{"compound": "Sn4HfS4Se6", "space_group": "P3m1, No. 156", "system": "same cell size and shape as Sn4GeS4Se6", "method": "r2SCAN+D3(BJ)", "reciprocal of the direction-averaged inverse hole effective mass [m_e]": 0.599}
{"compound": "C5H7F2N5", "space_group": "Pnma", "method": "rVV10", "reciprocal of the direction-averaged inverse hole effective mass [m_e]": 2.795}
{"compound": "Cd3Be5S4Se4", "space_group": "P3m1", "method": "DFT (PBEsol)", "reciprocal of the direction-averaged inverse hole effective mass [m_e]": 0.365}
{"compound": "Pb3Cd2S5", "space_group": "R-3m, No. 166", "method": "DFT (r2SCAN)", "reciprocal of the direction-averaged inverse hole effective mass [m_e]": 0.587}
{"compound": "RbCoS2", "space_group": "R-3m", "method": "TASK", "reciprocal of the direction-averaged inverse hole effective mass [m_e]": 1.817}
{"compound": "C18H12N4", "space_group": "P-1, No. 2", "method": "r2SCAN+D3(BJ)-ATM", "remark": "doubtful", "reciprocal of the direction-averaged inverse hole effective mass [m_e]": 0.810}
{"compound": "w-aluminium nitride", "system": "[1-100], [11-20] shear strain component = +1.5%", "method": "MS2", "reciprocal of the direction-averaged inverse hole effective mass [m_e]": 0.683}
{"compound": "zirconium(IV) oxide (ZrO2)", "space_group": "Pnma, No. 62", "system": "same cell size and shape as TiO2", "method": "revTPSS", "remark": "doubtful", "reciprocal of the direction-averaged inverse hole effective mass [m_e]": 2.205}